Q: What does r2SCAN give for CdAuCaGe2 (I-4m2)?
A: The density of states within about 0.2 eV of the Fermi level is 0.198 states/eV per atom.

Q: What does WC give for Fe6InSi (P-6m2)?
A: The density of states within about 0.2 eV of the Fermi level is 0.556 states/eV per atom, the spin polarisation near the Fermi level is -27.30 % and the largest spin moment on one atom is 2.209 μB.